Computed values

* Co<sub>6</sub>Ga<sub>5</sub>Al intermetallic (No. 65): PBEsol Debye temperature from elastic wave velocities 456.3 K
* Sr<sub>2</sub>SbI (No. 166): PBEsol Debye temperature from elastic wave velocities 173.8 K
* Au<sub>2</sub>AgPd<sub>2</sub>Zn<sub>2</sub> intermetallic (No. 12): r²SCAN Debye temperature from elastic wave velocities 197.4 K
* Na2HgSnSSe3 (Cm): r²SCAN Debye temperature from elastic wave velocities 129.4 K